Calculated properties

| formula | case | functional | remark | result |
|---|---|---|---|---|
| perovskite cell of 4 SrTiO3 units with 1 of its strontium atoms replaced by magnesium | stress-free, space group Pm, pseudocubic axes a ≤ b ≤ c | r2SCAN+rVV10 | not checked against measurements; omits the quantum motion that keeps real SrTiO3 non-polar; includes local shifts around the defects | mean Ti polar displacement ⟨ua⟩ 0.066 Å; b component of the average Ti polar displacement 0.000 Å; avg. Ti polar shift ∥ c 0.217 Å |
| perovskite SrTiO3 | (111) film at +2% biaxial strain, space group P1, pseudocubic axes a ≤ b ≤ c | LDA | not checked against measurements; functionals give different space groups; omits the quantum motion that keeps real SrTiO3 non-polar | mean Ti polar displacement ⟨ua⟩ 0.064 Å; b component of the average Ti polar displacement 0.046 Å; avg. Ti polar shift ∥ c 0.056 Å |
| anatase TiO2 supercell of 8 formula units with 1 Ta substituting for Ti and 1 N for O | lowest arrangement found, stress-free, space group Cm, the ideal anatase cell's axes a ≤ b | PBEsol | not checked against measurements; includes local shifts around the defects | mean Ti polar displacement ⟨ua⟩ 0.000 Å; b component of the average Ti polar displacement 0.005 Å; avg. Ti polar shift ∥ c 0.026 Å; ionic polarization P_ion (nominal charges) 4.1 μC/cm² |
| C-doped rutile TiO2 (1 C replacing Ti in 8 formula units) | stress-free, space group Cm, the ideal rutile cell's axes a ≤ b | PBEsol | not checked against measurements; undoped rutile TiO2 comes out much too soft; includes local shifts around the defects | mean Ti polar displacement ⟨ua⟩ 0.046 Å; b component of the average Ti polar displacement 0.011 Å; avg. Ti polar shift ∥ c 0.000 Å |